Computed values

crystal; space group; case; method; remark; result
ZnInGaO4; R3m; interstitial Pt; DFT-r2SCAN; -; Bader charge of the Pt atom in charge state 0 -0.07 e
ordered In₀.₂₅Al₀.₇₅P; P4̄3m, cubic; substitutional platinum on the indium site, atomically ordered alloy; DFT-r2SCAN; this charge state isn't settled; "Bader charge of the Pt atom in charge state +1 -0.24 e; Bader charge of the Pt atom in charge state 0 -0.22 e; Bader charge of the Pt atom in charge state -1 -0.29 e"